DFT results

Formula  Symmetry  System  Functional  Remark  Result
GaSb (gallium antimonide)  F-43m  F_i at the 30° Sb-core Shockley partial, Burgers vector 1/6⟨112⟩, line along ⟨110⟩, glide plane (111), core structure: glide set, with its core atoms paired along the line, one defect per 17.3 Å of line  r²SCAN  this method missed its lab check in Si; includes the potential of a charged line, which depends on the cell  defect–dislocation interaction energy, attraction counted as positive, Fermi energy 0.09 eV above the valence band edge 0.81 eV; defect–dislocation interaction energy, attraction counted as positive, Fermi energy 0.36 eV above the valence band edge 0.81 eV
SiC (silicon carbide)  P6_3mc  S substituting for C at the Si-core vacancy-type Frank partial dislocation, 4H polytype, Burgers vector 1/4[0001], line along ⟨11-20⟩, fault plane (0001), lowest core structure found, one defect per 12.3 Å of line  r²SCAN  this method missed its lab check in Si  defect–dislocation interaction energy, attraction counted as positive, Fermi energy 0.57 eV above the valence band edge 1.79 eV; defect–dislocation interaction energy, attraction counted as positive, Fermi energy 1.74 eV above the valence band edge 2.64 eV
Ge (germanium)  Fd-3m  substitutional Zn on the Ge site at a perfect screw dislocation, Burgers vector 1/2⟨110⟩, line along ⟨110⟩, core structure: glide set, reconstructed with a double period, one defect per 16.1 Å of line  HSE06 on r²SCAN geometries  the same calculation in r2SCAN missed its lab check in Si; an electronic state is unsure  defect–dislocation interaction energy, attraction counted as positive, Fermi energy 0.17 eV above the valence band edge 0.58 eV; defect–dislocation interaction energy, attraction counted as positive, Fermi energy 0.42 eV above the valence band edge 0.40 eV
GaAs (gallium arsenide)  F-43m  substitutional Fe on the Ga site at the Ga core of the undissociated 60° dislocation, Burgers vector 1/2⟨110⟩, line along ⟨110⟩, glide plane (111), core structure: glide set, with a 5/7 ring and a single period, one defect per 16.0 Å of line  dielectric-dependent r²SCAN hybrid on r²SCAN geometries  the same calculation in r2SCAN missed its lab check in Si; includes the potential of a charged line, which depends on the cell  binding energy to the dislocation in charge state -1 (positive = attractive) 0.49 eV
Ag  Fm-3m  interstitial H at the 1/2⟨110⟩ edge dislocation, Burgers vector 1/2⟨110⟩, line along ⟨112⟩, glide plane (111), one defect per 9.9 Å of line  PBEsol  the same calculation in r2SCAN missed its lab check  binding energy to the dislocation (positive = attractive) 0.09 eV
GaP (gallium phosphide)  F-43m  Li_i at the 30° P-core Shockley partial, Burgers vector 1/6⟨112⟩, line along ⟨110⟩, glide plane (111), core structure: glide set, with its core atoms paired along the line, one defect per 15.4 Å of line  HSE06 on r²SCAN geometries  the same calculation in r2SCAN missed its lab check in Si; includes the potential of a charged line, which depends on the cell  defect–dislocation binding energy at midgap EF, q = -1 at the core and q = +1 in the bulk, positive for attraction 0.69 eV; binding energy to the dislocation in charge state +1 (positive = attractive) -0.05 eV
Si (silicon)  Fd-3m  substitutional Mo on the Si site at the interstitial-type Frank partial dislocation, Burgers vector 1/3⟨111⟩, line along ⟨110⟩, fault plane (111), core structure: 5/7 ring, with every atom fourfold, one defect per 15.4 Å of line  dielectric-dependent r²SCAN hybrid on r²SCAN geometries  the same calculation in r2SCAN missed its lab check  binding energy to the dislocation in charge state 0 (positive = attractive) 1.38 eV
InP (indium phosphide)  F-43m  In substituting for P at the core of the In-core 90° Shockley partial, Burgers vector 1/6⟨112⟩, line along ⟨110⟩, glide plane (111), core structure: glide set, with the double-period reconstruction, one defect per 16.7 Å of line  HSE06 on r²SCAN geometries  the same calculation in r2SCAN missed its lab check in Si  binding energy to the dislocation in charge state 0 (positive = attractive) 1.98 eV; binding energy to the dislocation in charge state +1 (positive = attractive) 2.06 eV